Computed values

crystal; space group; system; functional; remark; result
InNiSb; F-43m; -; r2SCAN+rVV10; doubtful; density of electronic states g(E) within roughly 0.4 eV on either side of the Fermi level 0.310 states/eV per atom
LaRh6Ge3As; P-6m2; Al substituting for Ge, 1 in 9; PBEsol; -; density of electronic states g(E) within roughly 0.4 eV on either side of the Fermi level 0.394 states/eV per atom
V3N2; R-3c; N_i^{0}, 40-atom supercell; HISS; -; density of electronic states g(E) within roughly 0.4 eV on either side of the Fermi level 0.410 states/eV per atom
Ag4Cu; P4/mmm; Mg_Ag (site 5 of 5), 12.5% Mg-doped; r2SCAN; -; density of electronic states g(E) within roughly 0.4 eV on either side of the Fermi level 0.268 states/eV per atom
LaAuSi; P6_3/mmc; Cu_Au, 12.5% Cu-doped; TASK; -; density of electronic states g(E) within roughly 0.4 eV on either side of the Fermi level 0.392 states/eV per atom
CaCoGa4; P21/m; Al substituting for Co, 1 in 4; HSE06; -; density of electronic states g(E) within roughly 0.4 eV on either side of the Fermi level 0.313 states/eV per atom
Mg7TiH16; Fm-3m; -; BLYP; -; "density of electronic states g(E) within roughly 0.4 eV on either side of the Fermi level 0.115 states/eV per atom; maximum spin magnetic moment on a single atom 1.196 μ_B"
Rh8Al7Sb; Fd-3m; dopants far apart; HSEsol; -; density of electronic states g(E) within roughly 0.4 eV on either side of the Fermi level 0.445 states/eV per atom
Y2C2Se; P-1; -; OFR2; -; density of electronic states g(E) within roughly 0.4 eV on either side of the Fermi level 0.299 states/eV per atom
CrTi2Ge2; P4/mbm; -; PBEsol; -; density of electronic states g(E) within roughly 0.4 eV on either side of the Fermi level 0.603 states/eV per atom
LaCuPdSb2; Cmme; -; r2SCAN-L; -; density of electronic states g(E) within roughly 0.4 eV on either side of the Fermi level 0.418 states/eV per atom
CsCu4Se3; P4/mmm; V_Cu^{0}, 32-atom supercell; HSEsol; -; density of electronic states g(E) within roughly 0.4 eV on either side of the Fermi level 0.382 states/eV per atom
A15 Nb3Pt; -; Ru_Pt, 12.5% Ru-doped; LAK; -; density of electronic states g(E) within roughly 0.4 eV on either side of the Fermi level 0.934 states/eV per atom
NbW3; P42/mmc; neutral Nb vacancy, 32-atom cell; HSEsol; -; density of electronic states g(E) within roughly 0.4 eV on either side of the Fermi level 0.504 states/eV per atom
AlB2-type molybdenum diboride; -; N_B, 2.78% N-doped; LDA; -; density of electronic states g(E) within roughly 0.4 eV on either side of the Fermi level 0.417 states/eV per atom
Ti5Ge2Sb; I4/mcm; neutral Ge-on-Ti antisite (11-fold site), 32-atom cell; PBEsol; doubtful: it relaxed to a cell whose proportions differ from the given one's by over 8%; density of electronic states g(E) within roughly 0.4 eV on either side of the Fermi level 0.928 states/eV per atom
Hf3N; R-3c; Ti_Hf, sublattice concentration 1/24; LDA; -; density of electronic states g(E) within roughly 0.4 eV on either side of the Fermi level 0.687 states/eV per atom
Ba2Ir3O9; I23; -; PBEsol+U; -; density of electronic states g(E) within roughly 0.4 eV on either side of the Fermi level 0.549 states/eV per atom
Ca4MgAu; F-43m; Ag_Mg, sublattice concentration 1/4; GAM; -; density of electronic states g(E) within roughly 0.4 eV on either side of the Fermi level 0.863 states/eV per atom
ZrNb3V8; P3m1; Vac_Nb^{0} (next to 3 Nb, 12 V and 1 Zr), 36-atom supercell; MVS; -; density of electronic states g(E) within roughly 0.4 eV on either side of the Fermi level 1.166 states/eV per atom
La4Co2Sn5; C2/m; -; r2SCAN; -; density of electronic states g(E) within roughly 0.4 eV on either side of the Fermi level 0.703 states/eV per atom
Zr4BN2; P2_1/m; As_N, sublattice concentration 1/8; r2SCAN+D3(BJ)-ATM; -; density of electronic states g(E) within roughly 0.4 eV on either side of the Fermi level 0.407 states/eV per atom
Ca3Pd2Ag7; R-3m; -; N12; -; density of electronic states g(E) within roughly 0.4 eV on either side of the Fermi level 0.425 states/eV per atom
NiAg7; Fm-3m; Cd_Ag (next to 12 Ag), sublattice concentration 1/28; HSE06; -; density of electronic states g(E) within roughly 0.4 eV on either side of the Fermi level 0.253 states/eV per atom
TaNb3W3Mo; R3m; -; PBEsol; -; density of electronic states g(E) within roughly 0.4 eV on either side of the Fermi level 0.692 states/eV per atom
EuMgBi2; Fmmm; -; WC; -; "density of electronic states g(E) within roughly 0.4 eV on either side of the Fermi level 1.716 states/eV per atom; spin polarisation of the electronic states near the Fermi level 90.04 %; maximum spin magnetic moment on a single atom 6.736 μ_B"
Ba2Sr2Zn; I4/mmm; -; MS-B86bl; -; density of electronic states g(E) within roughly 0.4 eV on either side of the Fermi level 1.109 states/eV per atom
Sc4BiAs2; P2_1/m; V_Bi^{0}, 28-atom supercell; r2SCAN; -; density of electronic states g(E) within roughly 0.4 eV on either side of the Fermi level 0.668 states/eV per atom
FeIrO4; I41md; neutral O vacancy (next to 1 Fe and 2 Ir), 24-atom cell; PBEsol; -; "density of electronic states g(E) within roughly 0.4 eV on either side of the Fermi level 0.575 states/eV per atom; spin polarisation of the electronic states near the Fermi level 1.97 %; net spin magnetic moment per cell 0.286 μ_B; maximum spin magnetic moment on a single atom 1.537 μ_B"
Mg12PtIn3; P4/mmm; Hg_In (site 2 of 2), sublattice concentration 1/6; AM05; -; density of electronic states g(E) within roughly 0.4 eV on either side of the Fermi level 0.407 states/eV per atom
Sc2PTe2; -; Cl_Te in a sheet, 12.5% Cl-doped; LDA; -; density of electronic states g(E) within roughly 0.4 eV on either side of the Fermi level 0.446 states/eV per atom
CuTiGe; Pnma; As_Ge, 12.5% As-doped; r2SCAN; -; density of electronic states g(E) within roughly 0.4 eV on either side of the Fermi level 0.603 states/eV per atom